| Compound | Space group | Case | Method | Remark | Result |
|---|---|---|---|---|---|
| orthorhombic hafnium oxide (HfO₂) | Pca2₁, #29 | H interstitial, charge +1, C1 symmetry, local vibrational mode: the highest of 3, mainly a stretch of O-H | r2SCAN meta-GGA | - | proportion of the vibrational mode's kinetic energy localised on the hydrogen of the defect 0.94; fraction of the mode's kinetic energy on one O atom 0.97 Å from the defect H atom 0.06 |
| an O vacancy near the interface of Si4O5N2 on Si(001) | - | 4.7 Å into the amorphous Si4O5N2 from interface 1, total charge 0, reaction: among the atoms of Si-Si + H2, a step that breaks H-H and forms Si-H and Si-H | RPBE + transition-state theory with a kT/h prefactor | one path at one site in one model; a more direct path may be much lower; may include a change elsewhere in the stack; not checked against measurements | base-10 logarithm of the zero-point-corrected forward rate in s⁻¹ at 125 °C -3.6; base-10 logarithm of the zero-point-corrected forward rate in s⁻¹ at 400 °C 3.4; log10 k_−1 (k_−1 in s⁻¹, reverse step, ZPE-corrected) at 125 °C -30.0; log10 k_−1 (k_−1 in s⁻¹, reverse step, ZPE-corrected) at 400 °C -12.2 |
| amorphous InGaZnO₄ cooled from the melt at 270 K/ps | - | O atom (bonded to 1 In and 2 Zn; 3.47 Å from the defect) at an O vacancy holding one H (charge +1; as H on metal; the missing O was bonded to 1 In, 1 Ga and 2 Zn; nearest metals Ga at 1.9 Å, Zn at 2.4 Å, Zn at 2.5 Å, In at 2.8 Å and Ga at 3.3 Å) | r2SCAN meta-GGA | such values missed their lab check; a learned potential made the glass | electric quadrupole coupling constant C_Q of the O-17 nucleus 4.95 MHz; η (EFG) 0.48 |
| wurtzite AlN | P63mc | N on Al's site, in its lowest form at each charge | HSE06 hybrid DFT | not checked against measurements | trap level Et − Ev (+2/+1) 1.30 eV; linear pressure coefficient of ε(+2/+1) − E_VBM 28 meV/GPa; d[EC − ε(+2/+1)]/dP 15 meV/GPa |
| gas-phase dissociative electron attachment e⁻ + Li(Me-amd) → Li⁻ + Me-amd | - | Me-amd: N,N'-dimethylacetamidinato | PBE0-D3(BJ)//ωB97X-D3(BJ) | not checked against measurements | reaction threshold energy from thermochemistry at 0 K 3.06 eV |
| reaction Mo(CH2CHCH2)Cp(CO)2* → Mo(CH2CHCH2)(CO)2* + (Cp)* on Mo(110) | - | - | r2SCAN+rVV10//rev-vdW-DF2 | the same calculation in rev-vdW-DF2 missed its lab check; it probably has a faster way to split; DFT didn't follow the whole path | forward activation barrier from the adsorbed reactant 1.61 eV; apparent activation barrier, referenced to the gas-phase reactant -4.14 eV |
| bare W(110) | - | H2O adsorbed on a full inhibitor layer of methanesulfonic acid (bound by MeSO3H → CH3SO3* + ½ H2; 6.1 per nm²), 1.48 nm² cell, gas at 10 Pa | transition-state theory on optB88-vdW//r2SCAN+rVV10 | r2SCAN+rVV10 missed its lab check on layers' densities and losses; includes a rearrangement of the surface | log₁₀ of the equilibrium fractional surface coverage of the undissociated molecule at 250 °C, reactions excluded -0.1 |
| Si(100)-(2×1):H (one H on each dimer atom) after adsorbing 1.7 HCl per nm² | - | removal of one surface atom as SiH2(g), 1.18 nm² surface cell | rev-vdW-DF2//r2SCAN+rVV10 | not checked against measurements; a rebuilt layer, which a real surface needn't reach; an upper bound | lowest removal energy found among the sites, with any ligands supplied by the surface 4.34 eV |
| H_i defect in amorphous In-Zn oxide, cation ratio In:Zn = 1:1 | - | average over sites | HISS | a learned potential made the glass; not checked against measurements; some of its traps are shallow in r2SCAN, and may ionise in a larger cell | energy of a hydroxyl with two nearby trapped electrons relative to the hydride in charge state -1 -0.35 eV |
| metathesis reaction BCl₃ + AlI₃ → BCl₂I + AlClI₂ in the gas phase | - | - | ωB97M-V//ωB97X-D3(BJ) | - | κ_Eckart (highest TS, 100 °C) 1; κ_Eckart (highest TS, 200 °C) 1; κ_Eckart (highest TS, 300 °C) 1; κ_Eckart (highest TS, 400 °C) 1 |
| 3C-SiC | F-43m | Bi on C's site | HSE06 + a hydrogenic model with r2SCAN's band mass | spin-orbit coupling matters here, and is left out; this method missed its lab check | trap level Et − Ev (+1/0) 2.19 eV; trap depth Ec − Et (+1/0) 0.04 eV |
| reaction RhF* + H* → Rh* + HF* on Si-terminated MnP-type RhSi(011) (axes b < a < c) | - | - | r2SCAN+rVV10//rev-vdW-DF2 | this method puts whole depositions too far uphill; a bond is so stretched that an adsorbate may be little more than its pieces | reaction energy with each species adsorbed separately 0.98 eV |